Calculated properties

* IrO2 [P42/mnm], dissolved Mo, rich limits set by the pure elements or spontaneous vacancies, ignoring other compounds: RPBE on r2SCAN geometries (remark: the same calculation in r2SCAN missed its lab check; this route is in doubt) equilibrium Ea for Ir-vacancy-assisted diffusion from the ground-state site, Ir-rich 5.50 eV, O-rich equilibrium activation enthalpy of diffusion via V_Ir, with its most stable site as the zero of energy 3.68 eV